Computed values

When ordered Sr2Cd0.5Hg0.5As2 (space group Cm) (biaxial ε∥ = -1%, (001) plane) is calculated with PET-OMat-S (machine-learned potential) (remark: without LO-TO splitting), the top optical phonon is 173 cm-1.